Ba5PdP in P21/m / r²SCAN+rVV10 / states at Fermi level: 0.57 per eV per atom / unenhanced Sommerfeld coefficient: 9.31 mJ/(mol K²)
Ba₂AgAuBi₂ in P-6m2, 197Au Mössbauer spectrum / r²SCAN+rVV10 / quadrupole splitting (Au): 3.45 mm/s / field gradient Vzz (Au): 32.5 ×10²¹ V/m² / field gradient's asymmetry (Au): 0.00
ordered In₁.₅Ga₀.₅O₃ in Ia-3, native Ga interstitial, in the growth environment that most promotes this defect / r²SCAN with HSE06 band edges (remark: further charges may be stable) / formation energy with Fermi level at valence band top (charge +2): -2.08 eV / formation energy with Fermi level at valence band top (charge +1): 0.57 eV
BiO(IO3) in Pca21 / r²SCAN+rVV10 / rms displacement at 298 K (Bi, a): 0.084 Å / rms displacement at 298 K (Bi, b): 0.085 Å / rms displacement at 298 K (Bi, c): 0.087 Å / rms displacement at 298 K (I, a): 0.082 Å / rms displacement at 298 K (I, b): 0.073 Å / rms displacement at 298 K (I, c): 0.080 Å
AgGaSeS in Cc / r2SCAN / rms displacement along one axis at 0 K (Ag): 0.055 Å / rms displacement along one axis at 0 K (Ga): 0.045 Å / rms displacement along one axis at 0 K (Se): 0.045 Å / rms displacement along one axis at 0 K (S): 0.053 Å
zircon-type ScPO₄, Hf incorporated on the Sc sublattice, in the growth environment that most promotes this defect / r²SCAN with HSE06 band edges (remark: further charges may be stable) / formation energy with Fermi level at valence band top (charge +1): -3.88 eV / formation energy with Fermi level at valence band top (charge 0): 1.83 eV
CrCoRh₆ in P4/mmm, neutral vacant Rh site, 2f site (0, 0.5, 0), under Rh-rich conditions / r2SCAN / defect formation energy: 1.95 eV
NiAu₃Bi₈ in R-3 / r²SCAN+rVV10 / quadrupole coupling size (Au): 37.5 MHz / highest NQR line (Au): 19.4 MHz
Ni5Ge in C2/m / r²SCAN+SOC / magnetic anisotropy constant: 0.49 MJ/m³ / magnetic anisotropy energy: 0.040 meV per magnetic atom / magnetic anisotropy field: 3.7 T
RbLi₂Au₂Sb₂ in R-3m / r²SCAN+rVV10 / field gradient's asymmetry (Au): 0.00 / quadrupole coupling size (Au): 311 MHz / highest NQR line (Au): 156 MHz
Ta₂FeCo in Amm2 / r²SCAN+SOC / magnetic anisotropy constant: 0.59 MJ/m³ / magnetic anisotropy energy: 0.10 meV per magnetic atom
La₂Ni₃AuSn₄ in P-4m2 / r2SCAN / quadrupole coupling size (Au): 84.1 MHz / highest NQR line (Au): 42.1 MHz
RhAuZn₂ in P4/mmm / r2SCAN / field gradient Vzz (Au): 28.2 ×10²¹ V/m² / field gradient's asymmetry (Au): 0.00 / quadrupole coupling size (Au): 374 MHz / highest NQR line (Au): 187 MHz
SrCrIrP₂ in I-4m2, 193Ir Mössbauer spectrum / r2SCAN / quadrupole splitting (Ir): 2.19 mm/s / field gradient Vzz (Ir): 14.2 ×10²¹ V/m² / field gradient's asymmetry (Ir): 0.00
Gd(OH)₂Cl in P2₁/m / r²SCAN+SOC / magnetic anisotropy constant: 0.18 MJ/m³ / magnetic anisotropy energy: 0.082 meV per magnetic atom
Ca2IrGe3 in Fmmm, 193Ir Mössbauer spectrum / r2SCAN / quadrupole splitting (Ir): 4.09 mm/s / field gradient Vzz (Ir): 26.5 ×10²¹ V/m² / field gradient's asymmetry (Ir): 0.00
Ba2PtZrO6 in Fm-3m, F on O's site, in the growth that favours it most / r²SCAN with HSE06 band edges / formation energy with Fermi level at valence band top (charge +1): -0.24 eV
Sr₂BiV₃O₁₁ in P-1, Mn incorporated on the vanadium sublattice, atomic position 2i: 0.14, 0.11, 0.84 / r²SCAN with HSE06 band edges / transition level above valence band (-1/-2): 3.15 eV / transition level below conduction band (-1/-2): 0.90 eV
Eu₅Sn₂As₆ in Pbam / r²SCAN+U / Curie Weiss temperature: -1.8 K
antipolar orthorhombic ZrO₂, Nb incorporated on the Zr sublattice, in the growth environment that most promotes this defect / r²SCAN with HSE06 band edges / formation energy with Fermi level in mid gap: -0.83 eV
2H-YCuO2 in P63/mmc / GW (G0W0@r²SCAN) / calculated least direct gap: 4.36 eV / calculated band gap with spin-orbit coupling: 4.20 eV / calculated least direct gap with spin-orbit coupling: 4.32 eV [expt.: YCuO2 (phase not stated): optical gap 3.5 eV]
Rb₂B₁₂H₁₂ in Fm-3, at 300 kelvin / r2SCAN / lattice thermal conductivity: 0.88 W/(m K) / isotopically pure lattice thermal conductivity: 0.89 W/(m K) / lattice thermal conductivity in 100 nm grains: 0.72 W/(m K) / lattice thermal diffusivity: 0.68 mm²/s / heat capacity weighted anharmonic linewidth percent of frequency: 2.1
CoNiRhPt in I-4m2 / r2SCAN / field gradient Vzz (Pt): 6.93 ×10²¹ V/m² / field gradient's asymmetry (Pt): 0.00
Al4CO4 in Cmc21 / r2SCAN (remark: signs depend on the cell's orientation) / electrons' part of the Pockels coefficient (r51): 0.29 pm/V / electrons' part of the Pockels coefficient (r13): 0.29 pm/V / electrons' part of the Pockels coefficient (r42): -0.03 pm/V